First-principles data

## Zr6CoIn2 (P-62m), Mg substituting for In, 16.7% Mg
r²SCAN+rVV10 results
DOS near E_F (about ±0.4 eV): 1.076 states/eV per atom

## hexagonal Zr2BiAs (P6_3/mmc), Pb atom occupying a Bi lattice site (Pb(Bi)), 1/8 substitution
HSEsol results
DOS near E_F (about ±0.4 eV): 0.320 states/eV per atom

## rhombohedral Mg4YCu2 (R-3m), neutral Y monovacancy (V(Y)), cell size N_atoms = 28
DFT-r2SCAN results
DOS near E_F (about ±0.4 eV): 0.437 states/eV per atom

## cubic YB6 (Pm-3m), C atom occupying a B lattice site (C(B)), 1/24 substitution
HISS results
DOS near E_F (about ±0.4 eV): 0.105 states/eV per atom

## tetragonal CaFeIrP2 (I-4m2), S atom occupying a P lattice site (S(P)), 1/10 substitution
DFT-r2SCAN results
DOS near E_F (about ±0.4 eV): 0.398 states/eV per atom

## δ-Al3Ni2, Mg atom occupying a Ni lattice site (Mg(Ni)), 1/12 substitution
HSE12s results
DOS near E_F (about ±0.4 eV): 0.210 states/eV per atom

## orthorhombic La2Ni4GeP3 (Cmm2)
DFT-r2SCAN results
DOS near E_F (about ±0.4 eV): 0.507 states/eV per atom

## rhombohedral Ta4W3 (R-3m), Nb atom occupying a Ta lattice site (Nb(Ta)) (next to 5 Ta and 3 W), 1/16 substitution
r²SCAN+SOC results
DOS near E_F (about ±0.4 eV): 0.813 states/eV per atom

## monoclinic PtSTe (Cm)
r²SCAN+D3(BJ) results
DOS near E_F (about ±0.4 eV): 0.237 states/eV per atom
G_VRH: 31.06 GPa
Hill-averaged Young's modulus: 76.16 GPa
Poisson's ratio (Voigt–Reuss–Hill average): 0.226
longitudinal wave velocity of the polycrystalline aggregate: 3.199 km s⁻¹
transverse wave speed c_T in a polycrystalline solid: 1.904 km s⁻¹

## tetragonal CaCoNiGe2 (I-4m2), neutral Co monovacancy (V(Co)), cell size N_atoms = 25
DFT-HSE06 results
DOS near E_F (about ±0.4 eV): 0.348 states/eV per atom
spin polarization near the Fermi level: 8.73 %
net spin magnetic moment per cell: 6.426 μ_B
highest spin magnetic moment among all atomic sites: 1.715 μ_B

## rhombohedral BaCaCuAl (R3m)
OFR2 results
DOS near E_F (about ±0.4 eV): 0.900 states/eV per atom

## Mg2Ni3Si Laves phase, neutral interstitial N atom (N(i)), cell size N_atoms = 24
AM05 results
DOS near E_F (about ±0.4 eV): 0.465 states/eV per atom

## Pd6Sn2P (P31m), As substituting for Sn, 1 in 12
DFT-PBEsol results
DOS near E_F (about ±0.4 eV): 0.278 states/eV per atom

## cubic IrRhIn2 (Fm-3m), Au atom occupying an Ir lattice site (Au(Ir)), 1/8 substitution
DFT (LDA) results
DOS near E_F (about ±0.4 eV): 0.549 states/eV per atom

## orthorhombic Ti2WCuAl8 (Amm2), Ga atom occupying an Al lattice site (Ga(Al)) (next to 8 Al, 1 Cu, 2 Ti and 1 W), 1/24 substitution
r²SCAN+rVV10 results
DOS near E_F (about ±0.4 eV): 0.401 states/eV per atom

## tetragonal Fe6Co4PtNi (P4mm), Al atom occupying a Co lattice site (Al(Co)) (site 3 of 4), 12.5% Al-doped
DFT-PBEsol results
DOS near E_F (about ±0.4 eV): 0.924 states/eV per atom
spin polarization near the Fermi level: -58.88 %
net spin magnetic moment per cell: 45.2 μ_B
highest spin magnetic moment among all atomic sites: 2.838 μ_B

## Nb15In (Pm-3m)
DFT-PBEsol results
DOS near E_F (about ±0.4 eV): 1.097 states/eV per atom

## Heusler HfCo2Ga, neutral Ga monovacancy (V(Ga)), cell size N_atoms = 32
SOGGA11 results
DOS near E_F (about ±0.4 eV): 0.677 states/eV per atom
spin polarization near the Fermi level: 20.39 %
net spin magnetic moment per cell: 4.683 μ_B
highest spin magnetic moment among all atomic sites: 0.374 μ_B

## trigonal Sc3Ni8In (P3m1)
DFT (LDA) results
DOS near E_F (about ±0.4 eV): 0.835 states/eV per atom

## trigonal BaCaZn2Ga2 (P-3m1), Tl atom occupying a Ga lattice site (Tl(Ga)), 1/8 substitution
DFT-r2SCAN results
DOS near E_F (about ±0.4 eV): 0.448 states/eV per atom

## HfCu4Zn4 (I4/mmm), In substituting for Zn, 1 in 12
DFT-HSE06 results
DOS near E_F (about ±0.4 eV): 0.267 states/eV per atom

## tetragonal YUO4 (I4_1/amd), W atom occupying a U lattice site (W(U)), 1/4 substitution
DFT-HSE06 results
remark: doubtful
DOS near E_F (about ±0.4 eV): 0.002 states/eV per atom

## orthorhombic Rh5Sn3 (Cmmm), Sb atom occupying a Sn lattice site (Sb(Sn)) (8-fold site), 1/12 substitution
r²SCAN+SOC results
DOS near E_F (about ±0.4 eV): 0.478 states/eV per atom

## tetragonal Pt2Pd9Cu (P4/mmm), neutral interstitial N atom (N(i)), cell size N_atoms = 48
v2-sregTM results
DOS near E_F (about ±0.4 eV): 1.405 states/eV per atom

## Sc2BiS (R-3m), As substituting for Bi, 1 in 7
OFR2 results
DOS near E_F (about ±0.4 eV): 0.478 states/eV per atom

## monoclinic Lu2Sc4Zn5Si (C2/m)
DFT-PBEsol results
DOS near E_F (about ±0.4 eV): 0.706 states/eV per atom
ΔH_mix relative to Sc6Zn5Si (Cmmm) and Lu6Zn5Si (Cmmm): 9.150 meV atom⁻¹

## orthorhombic Fe3O4 (Amm2), Be atom occupying a Fe lattice site (Be(Fe)) (site 1 of 2), 1/18 substitution
DFT-HSE06 results
DOS near E_F (about ±0.4 eV): 0.010 states/eV per atom
net spin magnetic moment per cell: 4 μ_B
highest spin magnetic moment among all atomic sites: 4.119 μ_B

## orthorhombic HfMoGe (Pnma)
DFT-PBEsol results
DOS near E_F (about ±0.4 eV): 0.461 states/eV per atom

## orthorhombic Sc3Te4 (Pbam), Br atom occupying a Te lattice site (Br(Te)) (4-fold site), 1/16 substitution
DFT-r2SCAN results
DOS near E_F (about ±0.4 eV): 0.447 states/eV per atom

## TaMo3Se2S4Te2 (Cm)
vdW-DF3-opt1 results
DOS near E_F (about ±0.4 eV): 0.311 states/eV per atom

## tetragonal Zr2RuPd (P4/mmm), Ag atom occupying a Ru lattice site (Ag(Ru)), 1/8 substitution
DFT (LDA) results
DOS near E_F (about ±0.4 eV): 0.883 states/eV per atom

## CrAl7 (Fm-3m), neutral He interstitial, 32-atom cell
rev-vdW-DF2 results
DOS near E_F (about ±0.4 eV): 0.490 states/eV per atom
spin polarization near the Fermi level: 0.65 %
net spin magnetic moment per cell: 6.5 μ_B
highest spin magnetic moment among all atomic sites: 2.489 μ_B